formula	case	functional	remark	result
aqueous cleavage of the Si-Si bond of Si(OH)3-SiH2CH3 (a cluster model of carbon-doped silicon) by HF	3 further explicit waters, etchant at 1 mol/L, associative path	DLPNO-CCSD(T)/CBS//B3LYP-D4 plus ωB97M-V/SMD solvation	this method missed its lab check; the change with temperature is unreliable	log10 of the Eyring rate constant per bond (s⁻¹) at 80 °C and 1 M etchant -5.3
oxidative attack of H2O2 on the Si–Si bond of Si(SiH3)(OH)2–SiH3 (a cluster representing silicon) in water	6 further explicit waters, etchant at 1 mol/L, multistep oxidation	LC-ωPBE-D3(BJ)/SMD//B3LYP-D4	this method missed its lab check; the change with temperature is unreliable	log10 of the Eyring rate constant per bond (s⁻¹) at 80 °C and 1 M etchant -5.1
aqueous cleavage of the Si-O bond of SiF-O at a corner of the cube Si8O12, whose other corners bear H (a cluster model of SiO2) by water (helped by H3PO4)	3 further explicit waters, etchant at 1 mol/L, associative path	r²SCAN-D4/SMD//B3LYP-D4	this method missed its lab check; the change with temperature is unreliable	log10 of the Eyring rate constant per bond (s⁻¹) at 80 °C and 1 M etchant 1.5; log10 of the Eyring rate constant per bond (s⁻¹) at 160 °C and 1 M etchant 1.5
the aqueous oxidation of the Si-H bond of Si(SiH3)2(OH)-H (a cluster model of silicon) by peracetic acid with HF	3 further explicit waters, etchant at 1 mol/L, its parts already together, multistep oxidation	LC-ωPBE-D3(BJ)/SMD//B3LYP-D4	this method missed its lab check; the change with temperature is unreliable	common logarithm of the transition-state theory (TST) rate per bond per second with 1 molar pre-associated etchant at 80 °C -6.8
the aqueous cleavage of the Ta-O bond of TaO(OH)2-OTaO(OH)2 (a cluster model of Ta2O5) by HF2⁻	1 further explicit water, etchant at 1 mol/L, a path on which the metal first binds the new group	r²SCAN-D4/SMD//B3LYP-D4	this method missed its lab check; the change with temperature is unreliable; the metal has fewer neighbors than in many solids, so may react far more easily than its film; the metal may hold too few waters; with so few waters the barrier may be far off; ωB97M-V's barriers on metals are below measured ones; forms with a further bridge, which can be much lower, were left out	log10 of the Eyring rate constant per bond (s⁻¹) at 80 °C and 1 M etchant 4.2
aqueous oxidation of the Si-H bond of Si-H on the dimer of a nine-atom cage cut from Si(100) and capped with H (a cluster model of silicon) by H2SO5	3 further explicit waters, etchant at 1 mol/L, its parts already together, one-step oxidation	ωB97M-V/C-PCM//B3LYP-D4	this method missed its lab check; the change with temperature is unreliable; B3LYP-D4 and ωB97M-V disagree, so the saddle may be misplaced; probably too high, as this functional overestimates saddles with a long O-O bond	common logarithm of the transition-state theory (TST) rate per bond per second with 1 molar pre-associated etchant at 80 °C -10.2; common logarithm of the transition-state theory (TST) rate per bond per second with 1 molar pre-associated etchant at 130 °C -8.4
silicon nitride Si-N scission by OH⁻ with N(CH3)4⁺ (aqueous, cluster model Si(NH2)2F-N(SiH3)2)	3 further explicit waters, etchant at 1 mol/L, its parts already together, associative path	ωB97M-V/C-PCM//B3LYP-D4	this method missed its lab check; the change with temperature is unreliable; ωB97M-V's Si-N barriers are far below those from measured etch rates	common logarithm of the transition-state theory (TST) rate per bond per second with 1 molar pre-associated etchant at 80 °C 4.4
HF-induced Ge-Ge bond breaking in Ge(OH)F2-GeH3 (a germanium cluster model) in water	3 further explicit waters, etchant at 1 mol/L, associative path	r²SCAN-D4/SMD//B3LYP-D4	this method missed its lab check; the change with temperature is unreliable; ωB97M-V's barriers for Ge and SiGe are far above those from measured etch rates	log10 of the Eyring rate constant per bond (s⁻¹) at 80 °C and 1 M etchant -14.2
Si-H bond scission in SiF3-H by HF2⁻ with NH4⁺ in water	3 further explicit waters, etchant at 1 mol/L, its parts already together, associative path	ωB97M-V/C-PCM//B3LYP-D4	this method missed its lab check; the change with temperature is unreliable; rough, as its top isn't a saddle	common logarithm of the transition-state theory (TST) rate per bond per second with 1 molar pre-associated etchant at 80 °C 6.2
Si-Si scission by HF(aq) (Si model cluster: SiH2(SiH3)-SiH3)	2 further explicit waters, etchant at 1 mol/L, associative path	LC-ωPBE-D3(BJ)/SMD//B3LYP-D4	this method missed its lab check; the change with temperature is unreliable	log10 of the Eyring rate constant per bond (s⁻¹) at 80 °C and 1 M etchant -7.8
Si–O bond breaking by H2O in aqueous solution for Si(CF3)(OH)2–OSiH3, a cluster model of a low-k dielectric film or silane monolayer	3 further explicit waters, in pure water, associative path	PBE0-D3(BJ)/SMD//B3LYP-D4	this method missed its lab check; the change with temperature is unreliable	log10 of the Eyring rate constant per bond (s⁻¹) in pure water at 80 °C 4.6; log10 of the Eyring rate constant per bond (s⁻¹) in pure water at 160 °C 4.5
H3PO4-assisted hydrolysis of the Si–O bond in the SiO2 cluster model Si(OSiH3)2(OH)-OH in aqueous solution	3 further explicit waters, etchant at 1 mol/L, associative path	ωB97M-V/C-PCM//B3LYP-D4	this method missed its lab check; the change with temperature is unreliable	log10 of the Eyring rate constant per bond (s⁻¹) at 80 °C and 1 M etchant -0.9; log10 of the Eyring rate constant per bond (s⁻¹) at 160 °C and 1 M etchant -0.3
aqueous cleavage of the Si-C bond of SiF3-CH2SiH3 (a cluster model of SiC or SiCO) by two HF molecules	3 further explicit waters, etchant at 1 mol/L, its parts already together, associative path	LC-ωPBE-D3(BJ)/SMD//B3LYP-D4	this method missed its lab check; the change with temperature is unreliable	common logarithm of the transition-state theory (TST) rate per bond per second with 1 molar pre-associated etchant at 80 °C -9.9
aqueous-phase scission of the cadmium–tellurium bond in Cd(OH)(H2O)2-TeH (a molecular model for CdTe) by the OH⁻ ion	3 further explicit waters, etchant at 1 mol/L, hydrolysis	LC-ωPBE-D3(BJ)/SMD//B3LYP-D4	this method missed its lab check; the change with temperature is unreliable; the metal has fewer neighbors than in many solids, so may react far more easily than its film; the metal may hold too few waters; ωB97M-V's barriers on metals are below measured ones	log10 of the Eyring rate constant per bond (s⁻¹) at 80 °C and 1 M etchant 4.9
Si-C bond rupture in the SiF3-CH2NH2 model cluster by OH⁻(aq), representing a pristine or plasma-processed low-k film	3 further explicit waters, etchant at 1 mol/L, associative path	LC-ωPBE-D3(BJ)/SMD//B3LYP-D4	this method missed its lab check; the change with temperature is unreliable	log10 of the Eyring rate constant per bond (s⁻¹) at 80 °C and 1 M etchant -4.7
Mo–N bond cleavage in MoO2(OH)-NHMoO2OH (a cluster model of an oxidized molybdenum nitride surface) by OH⁻ in aqueous solution	3 further explicit waters, etchant at 1 mol/L, hydrolysis	PBE0-D3(BJ)/SMD//B3LYP-D4	this method missed its lab check; the change with temperature is unreliable; the metal has fewer neighbors than in many solids, so may react far more easily than its film; the metal may hold too few waters; ωB97M-V's barriers on metals are below measured ones; forms with a further bridge, which can be much lower, were left out	log10 of the Eyring rate constant per bond (s⁻¹) at 80 °C and 1 M etchant 12.2
the aqueous cleavage of the Si-O bond of Si(OSiH3)(OH)2-OSiH3 (a cluster model of SiO2) by OH⁻	1 further explicit water, etchant at 1 mol/L, associative path	PBE0-D3(BJ)/SMD//B3LYP-D4	this method missed its lab check; the change with temperature is unreliable; with so few waters the barrier may be far off	log10 of the Eyring rate constant per bond (s⁻¹) at 80 °C and 1 M etchant 4.2
the aqueous cleavage of the Ga-O bond of GaF2(H2O)-OGa(OH)2(H2O) (a cluster model of Ga2O3) by acid hydrolysis with H3O⁺	3 further explicit waters, etchant at 1 mol/L, hydrolysis	LC-ωPBE-D3(BJ)/SMD//B3LYP-D4	this method missed its lab check; the change with temperature is unreliable; the metal has fewer neighbors than in many solids, so may react far more easily than its film; the metal may hold too few waters; ωB97M-V's barriers on metals are below measured ones; forms with a further bridge, which can be much lower, were left out	log10 of the Eyring rate constant per bond (s⁻¹) at 80 °C and 1 M etchant 5.7
Hf-O bond breaking by acid hydrolysis (H3O⁺, aqueous) in the HfF3-OHf(OH)3 cluster model of HfO2	3 further explicit waters, etchant at 1 mol/L, hydrolysis	r²SCAN-D4/SMD//B3LYP-D4	this method missed its lab check; the change with temperature is unreliable; the metal has fewer neighbors than in many solids, so may react far more easily than its film; the metal may hold too few waters; ωB97M-V's barriers on metals are below measured ones; forms with a further bridge, which can be much lower, were left out	log10 of the Eyring rate constant per bond (s⁻¹) at 80 °C and 1 M etchant 3.0; log10 of the Eyring rate constant per bond (s⁻¹) at 160 °C and 1 M etchant 4.8
In-Sb bond oxidation in an aqueous medium with H2O2 as the oxidizing agent (InSb represented by an In(OH)2(H2O)-SbH2 cluster)	3 further explicit waters, etchant at 1 mol/L, multistep oxidation	r²SCAN-D4/SMD//B3LYP-D4	this method missed its lab check; the change with temperature is unreliable; the metal has fewer neighbors than in many solids, so may react far more easily than its film; the metal may hold too few waters; ωB97M-V's barriers on metals are below measured ones	log10 of the Eyring rate constant per bond (s⁻¹) at 80 °C and 1 M etchant 4.1
aqueous cleavage of the Sn-O bond of Sn(OH)3-OIn(OH)2(H2O) (a cluster model of an oxide of In, Ga, Zn or Sn, such as IGZO or ITO) by acid hydrolysis with H3O⁺	3 further explicit waters, etchant at 1 mol/L, hydrolysis	LC-ωPBE-D3(BJ)/SMD//B3LYP-D4	this method missed its lab check; the change with temperature is unreliable; the metal has fewer neighbors than in many solids, so may react far more easily than its film; the metal may hold too few waters; ωB97M-V's barriers on metals are below measured ones; forms with a further bridge, which can be much lower, were left out	log10 of the Eyring rate constant per bond (s⁻¹) at 80 °C and 1 M etchant 4.6; log10 of the Eyring rate constant per bond (s⁻¹) at 160 °C and 1 M etchant 5.9
the aqueous oxidation of the Ge-Ge bond of Ge(GeH3)2(OH)-GeH3 (a cluster model of germanium) by H2O2	3 further explicit waters, etchant at 1 mol/L, one-step oxidation	LC-ωPBE-D3(BJ)/SMD//B3LYP-D4	this method missed its lab check; the change with temperature is unreliable; ωB97M-V's barriers for Ge and SiGe are far above those from measured etch rates	log10 of the Eyring rate constant per bond (s⁻¹) at 80 °C and 1 M etchant -14.5
solution-phase (water) cleavage of Si-H in cluster Si(GeH3)3-H representing SiGe, by H2O aided by NH3	3 further explicit waters, etchant at 1 mol/L, associative path	r²SCAN-D4/SMD//B3LYP-D4	this method missed its lab check; the change with temperature is unreliable	log10 of the Eyring rate constant per bond (s⁻¹) at 80 °C and 1 M etchant -2.0
aqueous-phase scission of the silicon–oxygen bond in Si(OH)3-OSi(OH)2F (a molecular model for SiO2) by the OH⁻ ion	3 further explicit waters, etchant at 1 mol/L, associative path	LC-ωPBE-D3(BJ)/SMD//B3LYP-D4	this method missed its lab check; the change with temperature is unreliable	log10 of the Eyring rate constant per bond (s⁻¹) at 80 °C and 1 M etchant 2.7